Calculated properties

formula, space group, case, functional, remark, result
short-circuited W(110)/ZrO₂(001)/W(110) capacitor with a polar Pca2_1 film, -, "8 cation planes thick, bcc W strained to fit the film, abrupt single-domain model, polarization counted from cubic fluorite, with 1/2 O added and 1/2 H added for each outermost cation at its top interface, at the bottom electrode", PBEsol on r2SCAN+rVV10 geometries, the same calculation in r2SCAN+rVV10 missed its lab check; includes any change in the interface's bonding, change in the electron barrier on polarization switching (pointing away from the electrode minus toward it) -0.31 eV
gaseous Co(iPr-amd), -, "name: (N,N'-diisopropylacetamidinato)cobalt", G0W0@ωB97X-D3(BJ)//ωB97X-D3(BJ), not checked against measurements, "binding energy of occupied level 13 (counted from the highest, with levels of like energy grouped) 10.9 eV; binding energy of occupied level 14 (counted from the highest, with levels of like energy grouped) 11.0 eV; binding energy of occupied level 15 (counted from the highest, with levels of like energy grouped) 11.8 eV; binding energy of occupied level 16 (counted from the highest, with levels of like energy grouped) 11.8 eV; binding energy of occupied level 17 (counted from the highest, with levels of like energy grouped) 12.2 eV; binding energy of occupied level 18 (counted from the highest, with levels of like energy grouped) 12.5 eV"
alpha-Al2O3, R-3c, "interstitial Ir, charge +2, spin 1/2, about Ci symmetry", DD-PBE0 on HSE06 geometries, -, net spin on all the Al atoms -0.01 electrons; net spin on all the Ir atoms 0.68 electrons; net spin on all the O atoms 0.33 electrons
otherwise bare AlN(0001) with a 2x2 array of Al adatoms, -, "reaction PH3(g) → PH2* + H* (dissociative adsorption; PH2 goes to the Al rest atom and H to the Al adatom) at an adatom and the nearest rest atom (bare Al and bare Al), lateral cell size 1.00 nm²", r2SCAN+rVV10, this method missed its lab check on barriers; a lower path may exist; one fragment hasn't reached its own site, activation barrier (from the adsorbed state) 0.67 eV; transition-state energy (relative to the separated reactants) -0.73 eV